Calculated properties

Calculations on an O atom (bonded to 1 In, 2 Ga and 1 Zn; 3.81 Å from the defect) at interstitial H (charge +1; as a hydroxyl; nearest metals Ga at 2.5 Å, Ga at 2.5 Å, In at 2.6 Å, Ga at 2.7 Å and In at 3.1 Å) in In-Ga-Zn oxide (amorphous, 2:2:1 metal atomic ratio) with DFT-r2SCAN (remark: not checked against measurements; a learned potential made the glass; without the cell's charged background, about 0.2 eV higher per unit of positive charge; with the core hole its sign may differ) yield an initial-state chemical shift of the O 1s binding energy from its mean in the defect-free film of 0.22 eV and an O 1s binding energy shift in the initial-state approximation, relative to the same atom without the defect of 0.00 eV. Calculations on single In atom on suspended single-layer 1T-PtSe2 with one V_Se in the top face with r2SCAN+rVV10 (remark: not checked against measurements; may not be converged; the highest hop lies on one face, not in the crossing) yield an E_a for penetration of the sheet from above, from the landing site of 1.54 eV, a penetration barrier from below, relative to the landing site of 0.87 eV and a through-sheet diffusion barrier from the deepest site of 1.66 eV. Calculations on the reaction Ru(PhEt)* → Ru* + PhEt* on Ru(10-15) (PhEt: ethylbenzene) with harmonic transition-state theory on rev-vdW-DF2 (remark: this method missed its lab check on barriers; the barrier may be too low, as DFT didn't follow the whole path) yield a log10 of the rate constant of the forward reaction in s⁻¹ at 200 °C of 3.4, a log10 of the rate constant of the forward reaction in s⁻¹ at 300 °C of 5.0, a log10 of the rate constant of the forward reaction in s⁻¹ at 400 °C of 6.2 and a common logarithm of the rate constant of the back reaction in s⁻¹ per site, at 300 °C and unit coverages of 6.7. Calculations on the bcc Mo(110)/melt-quenched MoO2/bcc Mo(110) junction with a MoO2 thickness of about 7 Å (energetically most favorable of 3 small supercell samples, bottom-to-top layer order, in-plane alignment with close-packed rows parallel) with DFT-r2SCAN (remark: a learned potential made the glass; the film has reacted with the leads) yield a mean net Bader charge on interlayer O of -1.12 e and a mean net Bader charge on interlayer Mo of 1.64 e. With DD-r2SCAN, we obtain for a vacancy of O next to a vacancy of O in θ-Al2O3 (C2/m) (in its lowest form at each charge) (remark: not checked against measurements) an Ω_rel for q = -1 with E_F at the valence-band maximum of -1.3 Å³ and a V_rel (q = -1, E_F = CBM) of -8.5 Å³. Calculations on BaO with the sodium chloride structure (stress-free, space group Fm-3m) with r2SCAN+rVV10 (remark: not checked against measurements) yield an average length of the bonds to barium of 2.761 Å, a minimum bond length around Ba of 2.761 Å, an ECN of Ba of 6, a Δr_max(Ba) from the ideal site of 0.00 Å and a Δr_max(O) from the ideal site of 0.00 Å. With DFT-r2SCAN, we obtain for grain-boundary diffusion of O along the Σ11 (113)[1-10] symmetric tilt boundary of fcc Cu (remark: this method missed its lab check) a solute segregation energy from the preferred site in bulk copper (negative for binding) of -0.69 eV. With r2SCAN-D4//PBE0-D3(BJ), we obtain for the gas-phase reaction PMe3 + H2O → PMe2(OH) + CH4 (remark: not checked against measurements) an enthalpy of reaction at 298 K of -43.5 kJ mol⁻¹. With ωB97X-D3(BJ), we obtain for the gas-phase reaction HfCpCl3 + cyclo[NHSiH2NHSiH2] → Hf(NHSiH2NHSiH2(cyclo[CHCHCHCHCH]))Cl3 (second reactant: a molecular model of a silazane ring of two Si; surface modeled: silicon nitride) (remark: the new group bends back onto the metal, which a surface may not allow) a Hirshfeld charge at the Hf center of the product of 0.64 e and a Hirshfeld atomic charge of the silicon at the reaction centre in the product of 0.38 e. Calculations on WCl5 adsorbed on a full inhibitor layer of acetylacetone (enol) (bound by Hacac → C5H7O2* + ½ H2; 3.4 per nm²), less one molecule per cell, on bare TiN(100) surface (in-plane cell area 1.78 nm²) with transition-state theory on rev-vdW-DF2//r2SCAN+rVV10 (remark: not checked against measurements; with estimated vibrations) yield an Arrhenius activation energy for molecular desorption (400 °C) of 2.20 eV, a 250 °C rate constant for desorption as the intact molecule, as log10(k/s⁻¹) of -1.7, a 400 °C rate constant for desorption as the intact molecule, as log10(k/s⁻¹) of 3.1 and a 550 °C rate constant for desorption as the intact molecule, as log10(k/s⁻¹) of 6.1. With DFT-r2SCAN, we obtain for an In atom (with a share of the trapped electrons; neighbours O at 2.09, 2.12 and 2.19 Å; nearest metal Ga at 2.48 Å; 2.64 Å from the defect) at interstitial H (charge -1; as a hydroxyl; nearest metals Ga at 2.3 Å, Ga at 2.4 Å, In at 2.6 Å, Ga at 2.8 Å and Ga at 3.0 Å) in amorphous In-Ga oxide (In:Ga = 1:5) (remark: a learned potential made the glass; metals trap two of the electrons, and in HSE06 such forms are almost never as stable as charge +1) an increase in s-electron count within the atomic sphere relative to the same atom without the defect of 0.19. Calculations on a surface Ni atom (bonded to 6 Al and 4 Ni, and to C of the adsorbate; level with the adsorbate-free surface's top heavy atom; one of 2 alike) beside intact adsorbed Cr(CO)6 on bare NiAl(110) surface (surface concentration Γ = 1.08 nm⁻²) with RPBE ΔSCF on r2SCAN+rVV10 geometries (remark: its lab check passed, but had no case like this; at best metastable, as a reacted form is lower) yield a Ni 2p3/2 BE (vs. E_F, one-point calibration to experiment) of 853.51 eV and a ΔE_B(Ni 2p3/2) relative to the substrate line of 0.64 eV.